[HSE06] hexagonal MgY₅ (space group P6̄m2), at the lattice parameters of Ca₅Mg: calculated band gap Eg = 0.00 eV
[LDA] NiTaP2 (space group P63/mmc): average volume per atom = 13.5 Å3/atom
[GFN1-xTB (tight binding)] wurtzite InN, +4.5% shear, axes [11̄00] and [0001]: strain energy = 2.530 meV atom⁻¹, shear stress component = 1.033 GPa
[r²SCAN] chalcostibite CuSbS₂ (space group Pnma), +3.6% strain along [100], no Poisson relaxation: calculated band gap Eg = 0.91 eV [observed: CuSbS2 (Pnma): optical gap = 1.5 eV (surface oxidised to antimony oxide, optical measurements)]
[optB88-vdW] Ta4FeCo (space group I422): calculated band gap Eg = 0.00 eV
[PBEsol+D3(BJ)] trigonal BaLi₂Se₂ (space group P3̄m1) (remark: doubtful): average electron effective mass = 0.59 m0
[LDA] tetragonal Cu₄W (space group I4/mmm): heat of formation = 0.15 eV/atom
[PET-MAD-S 1.6 (machine-learned potential)] GaSc2Al2N5 (space group C2): average volume per atom = 12.1 Å3/atom
[RPA@r2SCAN] rhombohedral W₄Ti (space group R3̄m): heat of formation = -0.06 eV/atom
[SOGGA] InSc2Zr (space group P4/mmm): heat of formation = -0.28 eV/atom
[AM05] monoclinic SnHgAg₂S₃Se (space group Cm): calculated band gap Eg = 0.00 eV
[r2SCAN-L] Ir3In2Al (space group P4/mmm): calculated band gap Eg = 0.00 eV
[PBEsol] tetragonal SnAl₂ZnP₄ (space group I4̄2m): elastic Debye temperature θD = 417.0 K
[PBEsol] monoclinic AlGaIn₂P₃As (space group Cm), at the lattice parameters of In₂GaAlP₃Sb: calculated minimum direct energy gap = 0.592 eV
[r2SCAN+D3(BJ)] Ga2TeSe (space group P-6m2), +2.4% uniaxial strain along [11-20], other dimensions held: lowest Γ-point phonon frequency excluding acoustic modes (imaginary reported as negative) = 16.43 cm-1
[HSE06] orthorhombic Zn₂MgSrH₇F (space group Amm2): avg. distance from H to its 2 NNs = 1.890 Å